First-principles data

SiBrCH3* scission to SiCH3* + Br* on Si-terminated ZrSi2 (021) (axis convention c < a < b) was studied in harmonic transition-state theory on r²SCAN+rVV10//rev-vdW-DF2 (remark: the same calculation in rev-vdW-DF2 missed its lab check on barriers), where its log10 of the forward rate constant in s⁻¹ (200 °C) equals 9.6, its log10 of the forward rate constant in s⁻¹ (300 °C) equals 10.1, its log10 of the forward rate constant in s⁻¹ (400 °C) equals 10.5 and its log10 of the backward rate constant in s⁻¹ (300 °C, per site at unit coverages) equals 2.4.

An O atom (neighbours Zn at 2.00 Å (which has 3 O), Zn at 2.02 Å (4 O), In at 2.11 Å (4 O), In at 2.31 Å (6 O); 2.66 Å from the defect) at an O vacancy (charge 0; the missing O was bonded to 2 In and 2 Zn; nearest metals In at 1.8 Å, Zn at 1.8 Å, Zn at 2.5 Å, In at 2.7 Å and Zn at 3.1 Å) in amorphous InZnO_x (In/Zn = 1/2) was studied in DFT-r2SCAN (remark: such values missed their lab check; a learned potential made the glass), where its quadrupole coupling C_Q of ¹⁷O equals -1.70 MHz and its field-gradient asymmetry η equals 0.32.

Interstitial N next to interstitial N in wurtzite AlN (space group P63mc) (charge -1, C1 symmetry) was studied in HSE06 at r²SCAN's lattice (remark: the defect has a further local mode, which wasn't calculated), where its bond length N-N (the shortest at the defect) equals 1.323 Å.

Within PBEsol on rescaled r²SCAN geometries, a free-standing 0.78 nm diameter [10-10] nanowire of Ti (space group P63/mmc) (14 atoms per repeat) (remark: partly reconstructed from the ideal cut; a lower magnetic state may have been missed; functionals differ widely on its moments) is found to have a largest atomic magnetic moment of 0.18 μB, a lowest atomic magnetic moment (negative if opposed to the largest) of 0.01 μB and a net sum of the atomic magnetic moments (per 14-atom cell) of 2.06 μB.

A complex of Sn-site Ga and O-site N in tetragonal rutile SnO<sub>2</sub> (charge -1, spin 1/2, about C2v symmetry, nucleus: Ga with 5 O at 1.98 to 2.04 Å and 1 N at 2.03 Å, part of the defect, 2.03 Å from the atom with the most spin) was studied in PBEsol on HSE06 geometries, where its net spin on the atom (in its Voronoi cell) equals -0.005 electrons.

Within CCSD(T)//ωB97X-D3(BJ), the gas-phase dissociative ionization e⁻ + SnMe3(SMe) → SnMe3⁺ + SMe + 2 e⁻ (remark: not checked against measurements) is found to have a thermochemical threshold energy at 0 K of 9.49 eV.

the gas-phase reaction Ru(CO)4(PH3) → Ru(CO)4 + PH3 was studied in a collision-limit estimate on r²SCAN-D4//PBE0-D3(BJ) (remark: not checked against measurements), where its log10 of an upper bound on the high-pressure rate constant in s⁻¹ (200 °C) equals 4.5, its log10 of an upper bound on the high-pressure rate constant in s⁻¹ (300 °C) equals 6.9 and its log10 of an upper bound on the high-pressure rate constant in s⁻¹ (400 °C) equals 8.5.

An O atom (bonded to 1 In, 1 Ga and 1 Zn at 1.84 to 2.12 Å) (the higher in coupling of 2 such) in amorphous In-Ga-Zn-O (In:Ga:Zn = 1:3:6) (defect-free, quenched sample 5) was studied in LAK on r²SCAN geometries (remark: such values missed their lab check; a learned potential made the glass), where its quadrupole coupling C_Q of ¹⁷O equals 5.00 MHz.